DFT results

monoclinic HfO2 (P21/c), C on O's site next to Ta on Hf's site, charge +2, spin 1/2, on the O site with 3 Hf at a mean 2.08 Å, about C1 symmetry, nucleus: O with 1 C at 1.44 Å, 1 Ta at 2.19 Å and 2 Hf at 2.22 to 2.23 Å, 1.44 Å from the atom with the most spin; r2SCAN on HSE06 geometries (remark: in a test radical the isotropic part was over 25% off the all-electron value); isotropic ¹⁷O hyperfine coupling a: -20.5 MHz; axial ¹⁷O hyperfine coupling b (A∥ = a + 2b): -11.3 MHz
monoclinic zirconia, yttrium atom occupying a zirconium lattice site adjacent to an aluminum atom occupying a zirconium lattice site, charge -1, spin 1/2, about C1 symmetry, nucleus: O with 3 Zr at 2.11 to 2.17 Å and 1 O at 2.18 Å, 2.18 Å from the atom with the most spin; r2SCAN on HSE06 geometries (remark: this charge is never the stable one; in a test radical the isotropic part was over 25% off the all-electron value); isotropic ¹⁷O hyperfine coupling a: -86.0 MHz; axial ¹⁷O hyperfine coupling b (A∥ = a + 2b): -66.9 MHz
corundum (alumina), zirconium atom occupying an aluminum lattice site adjacent to a hafnium atom occupying an aluminum lattice site, charge +1, spin 1/2, about C3 symmetry, nucleus: O with 3 Al at 1.84 to 1.99 Å and 1 Zr at 2.02 Å, 2.02 Å from the atom with the most spin, mean of 3 alike; r2SCAN on HSE06 geometries (remark: in a test radical the isotropic part was over 25% off the all-electron value); isotropic ¹⁷O hyperfine coupling a: -3.64 MHz; axial ¹⁷O hyperfine coupling b (A∥ = a + 2b): -2.32 MHz
HZO (HfZrO4) (Pc), titanium atom occupying a hafnium lattice site adjacent to a carbon atom occupying an oxygen lattice site, polar orthorhombic phase, Hf and Zr in alternate (001) planes, charge +1, spin 1/2, on the O site with 2 Hf and 1 Zr at a mean 2.11 Å, about C1 symmetry, nucleus: O with 1 C at 1.38 Å, 1 Ti at 1.98 Å and 1 Zr at 2.27 Å, 1.38 Å from the atom with the most spin; PBEsol on HSE06 geometries (remark: this charge is never the stable one); isotropic ¹⁷O hyperfine coupling a: -6.59 MHz; axial ¹⁷O hyperfine coupling b (A∥ = a + 2b): -25.9 MHz; quadrupole coupling eQVzz/h of ¹⁷O: -5.31 MHz; net spin on the atom (in its Voronoi cell): 0.160 electrons